DFT results

Cu3PSe4 in P-43m
functional: r2SCAN
interband contribution to ε2 at 3 eV: 6.7
interband contribution to ε2 at 5 eV: 6.8

LaZn12 in I4/mmm
functional: r2SCAN
density of states at the Fermi level: 0.21 per eV per atom

ScZr2As2 in P4/mbm
functional: r2SCAN
abs(CQ) for Zr: 26.7 MHz
position of the highest-frequency peak in the zirconium NQR spectrum: 8.00 MHz
Vzz(As): 2.43 ×10²¹ V/m²
As quadrupolar asymmetry parameter ηQ: 0.91
abs(CQ) for As: 18.3 MHz
position of the highest-frequency peak in the arsenic NQR spectrum: 10.3 MHz

BaSF in C2/m
functional: r2SCAN
rate of change of the band gap with pressure: -2.7 meV/GPa
theoretical band gap volume deformation potential: 0.13 eV
theoretical change in the smallest direct energy gap per unit volumetric strain: -0.31 eV
bulk modulus under hydrostatic loading: 47.1 GPa